First-principles data

With DFT (LDA), we obtain for ZrBr4 [P2/c] ((001) plane strained biaxially by +3%) an energy relative to the unstrained cell of 4.603 meV/atom and a mean in-plane stress, positive in tension of 0.745 GPa.
With DFT (LDA), we obtain for Mg2CuGeO4 [Cm] a density of states within about 0.2 eV of the Fermi level of 0.323 states/eV per atom.
With HSE06@PBE, we obtain for La5YO9 [R3] ((0001) plane strained biaxially by +2.4%) a calculated smallest direct gap of 5.612 eV.
With DFT (PBEsol), we obtain for YNbCS [R3m] (under 6 GPa) a volume of 15 Å³/atom.
With DFT (LDA), we obtain for CuBr [P63/mmc] a calculated band gap of 0.4 eV. As measured, CuBr (zincblende, F-43m) has a band gap of 3.07 eV (4 K, two-photon absorption).
Calculations on ordered WS0.5Se1.5 [P-6m2] (ε_[11-20] = -2%, uniaxial) with PBE+D3(BJ) yield a calculated smallest direct gap of 1.162 eV.
With DFT (PBE), we obtain for wurtzite ZnS [P63mc] ((0001) plane strained biaxially by -1%) a calculated smallest direct gap of 2.092 eV. In the lab, unstrained ZnS (2H, P63mc) shows a band gap of 3.91 eV (2 K, gap at Gamma).
With DFT (PBEsol), we obtain for ZnIn2S4 [I-4] a hole mass (harmonic mean over directions) of 0.382 m_e.
Calculations on VWGeSi3 [Amm2] with DFT (PBEsol) yield a calculated band gap of 0.0 eV.
Calculations on Ta5HfC3Si3 [Cm] (-3% (001) biaxial strain, out-of-plane dimension fixed) with PET-MAD-S 1.6 (machine-learned potential) yield an energy relative to the unstrained cell of 42.76 meV/atom and a mean in-plane stress, positive in tension of -17.44 GPa.
With rVV10, we obtain for SnSe [Cmcm] (ε_[100] = -1%, uniaxial) a hole mass (harmonic mean over directions) of 0.115 m_e, an energy relative to the unstrained cell of 0.511 meV/atom and a uniaxial stress, positive in tension of -0.573 GPa. When unstrained SnSe (orthorhombic, distorted NaCl, Pnma) is measured, the hole mass is 0.15 m_e.
Calculations on HfNiGe [F-43m] (-1% biaxial strain in the (001) plane) with DFT (PBE) yield a volume of 17 Å³/atom.